At the TASK level, Ni5Sc (Cmmm) shows an electronic density of states near the Fermi level (within about 0.4 eV) of 0.914 states/eV per atom, a spin polarisation near the Fermi level of -46.01 % and a maximum local spin moment of 0.444 μB.
At the TM level, MgFe6P4 (P-6m2) (remark: doubtful: the average over energy may be far from the value at the Fermi level itself, and can even change the other way) shows an electronic density of states near the Fermi level (within about 0.4 eV) of 0.917 states/eV per atom.
At the r²SCAN level, Se_P (9-fold site) in Ru6CaP4 (P-6m2) (1 in 12) shows an electronic density of states near the Fermi level (within about 0.4 eV) of 0.501 states/eV per atom.
According to r2SCAN+SOC, neutral V_Pd (site 2 of 3) in Sn2CuPd5 (Pbam) (32-atom cell) has an electronic density of states near the Fermi level (within about 0.4 eV) of 0.353 states/eV per atom.
According to r2SCAN+rVV10, Ga_Zn in Zn2Ni3Ba (P6/mmm) (25% Ga) has an electronic density of states near the Fermi level (within about 0.4 eV) of 0.477 states/eV per atom.
At the BEEF-vdW level, NiPdSb (F-43m) shows an electronic density of states near the Fermi level (within about 0.4 eV) of 0.712 states/eV per atom.
According to r²SCAN, neutral V_Au in AgAu2Ba8P (P2/m) (24-atom cell) has an electronic density of states near the Fermi level (within about 0.4 eV) of 0.930 states/eV per atom.
According to SG4, a neutral C vacancy (next to 3 Nb and 1 Si) in NbTi2Si2C5 (P3m1) (30-atom cell) has an electronic density of states near the Fermi level (within about 0.4 eV) of 0.340 states/eV per atom.
According to GGA-PBEsol, Ge_Al (5-fold site) in Al3LaSi (I4mm) (1 in 15) has an electronic density of states near the Fermi level (within about 0.4 eV) of 0.467 states/eV per atom.
At the BEEF-vdW level, Cu14ZnSn (Amm2) shows an electronic density of states near the Fermi level (within about 0.4 eV) of 0.297 states/eV per atom.
According to GGA-PBEsol, Y_Zr in ZnAuZrSc (P4mm) (1 in 8) has an electronic density of states near the Fermi level (within about 0.4 eV) of 0.861 states/eV per atom.
At the HSE level, neutral Ni_Ge in NiLaGeN (P4/nmm) (32-atom cell) shows an electronic density of states near the Fermi level (within about 0.4 eV) of 0.318 states/eV per atom.
At the rev-vdW-DF2 level, Nb_Sc (next to 8 Sc and 4 Zr) in ZrSc4Mg (P4/mmm) (1 in 16) shows an electronic density of states near the Fermi level (within about 0.4 eV) of 1.415 states/eV per atom.
At the GGA-PBEsol level, Ta5Nb3W8 (Cmm2) shows an electronic density of states near the Fermi level (within about 0.4 eV) of 0.757 states/eV per atom, a G_VRH of 84.67 GPa, a Young's modulus (Voigt–Reuss–Hill average) of 229.1 GPa and a polycrystalline Poisson's ratio ν (Hill average) of 0.353.
According to HSE12, a neutral Mn vacancy (3-fold site) in Mn3ZnC2 (P63/mmc) (48-atom cell) has an electronic density of states near the Fermi level (within about 0.4 eV) of 0.235 states/eV per atom, a spin polarisation near the Fermi level of -2.51 %, a net spin magnetisation per cell of 60.48 μB and a maximum local spin moment of 3.003 μB.
At the optB88-vdW level, Ga_Al in AlPd3Pt4 (C2/m) (1 in 4) shows an electronic density of states near the Fermi level (within about 0.4 eV) of 0.959 states/eV per atom.
At the r2SCAN+rVV10 level, Cu3PtY2La2 (Pmm2) shows an electronic density of states near the Fermi level (within about 0.4 eV) of 0.786 states/eV per atom and an alloy formation enthalpy from the Pmm2 parent compounds Y4PtCu3 and La4PtCu3 of 13.55 meV per atom.
At the r²SCAN level, neutral V_Zr in TiZrN (C2/m) (36-atom cell) shows an electronic density of states near the Fermi level (within about 0.4 eV) of 0.686 states/eV per atom.
According to r²SCAN, Co_Pt (12-fold site) in Pt3Ti5 (P-4m2) (1 in 12) has an electronic density of states near the Fermi level (within about 0.4 eV) of 0.777 states/eV per atom.
At the HSE level, Zr substituting for Ti in B19 TiPt (Pmma) (25% Zr) shows an electronic density of states near the Fermi level (within about 0.4 eV) of 0.588 states/eV per atom.
According to LAK, SnZr2 (Pnma) has an electronic density of states near the Fermi level (within about 0.4 eV) of 0.770 states/eV per atom.
At the v2-sregTM level, a neutral B vacancy (site 4 of 6) in Na3B20 (Cmmm) (46-atom cell) shows an electronic density of states near the Fermi level (within about 0.4 eV) of 0.070 states/eV per atom.
According to HSE, Rb_Ba (site 1 of 2) in 9R-RuBaO3 (R-3m) (16.7% Rb) has an electronic density of states near the Fermi level (within about 0.4 eV) of 0.367 states/eV per atom.
According to optB88-vdW, Cu substituting for Mn in MnWO4 (P-1) (1 in 6) has an electronic density of states near the Fermi level (within about 0.4 eV) of 0.251 states/eV per atom, a spin polarisation near the Fermi level of -3.33 %, a net spin magnetisation per cell of 5.53 μB and a maximum local spin moment of 4.157 μB.
According to HSE, S_N (site 2 of 4) in Zr5Hf3N8 (P-1) (1 in 16) has an electronic density of states near the Fermi level (within about 0.4 eV) of 0.250 states/eV per atom.
According to r²SCAN, neutral V_Ge in SnAl2Sr3Ge (Imm2) (35-atom cell) has an electronic density of states near the Fermi level (within about 0.4 eV) of 0.356 states/eV per atom.
At the optB88-vdW level, Sb_Te (site 4 of 5) in Pt5S2Se3Te5 (P3m1) (1 in 15) shows an electronic density of states near the Fermi level (within about 0.4 eV) of 0.304 states/eV per atom.
According to HSE, Al_Zn (4-fold site) in Zn4Th (I4/mmm) (1 in 20) has an electronic density of states near the Fermi level (within about 0.4 eV) of 0.391 states/eV per atom.
At the r2SCAN+rVV10 level, Al_Ga (site 2 of 2) in Ga3V (I4/mmm) (1 in 27) shows an electronic density of states near the Fermi level (within about 0.4 eV) of 0.231 states/eV per atom.
At the PBEsol+D3(BJ)-ATM level, neutral Ce_Ba in CeBaI4 (C2/c) (24-atom cell) shows an electronic density of states near the Fermi level (within about 0.4 eV) of 1.600 states/eV per atom, a spin polarisation near the Fermi level of 84.49 %, a net spin magnetisation per cell of 6.988 μB and a maximum local spin moment of 1.482 μB.
At the WC+SOC level, Sc2SbBi (P6_3/mmc) shows an electronic density of states near the Fermi level (within about 0.4 eV) of 0.328 states/eV per atom.
According to r²SCAN, GaTi8C4 (I4/m) has an electronic density of states near the Fermi level (within about 0.4 eV) of 0.552 states/eV per atom.